Task: estimate the GGA-PBEsol result for a 4-atom Zn cluster adsorbed on Si(111) whose top Si atoms each carry one CH3 (lowest-energy geometry found, no chemical reaction with the support) (remark: the same calculation in r2SCAN+rVV10 missed its lab check; may include a change of the surface itself).
Answer: adatom detachment energy (one atom, final state an isolated adatom) 0.88 eV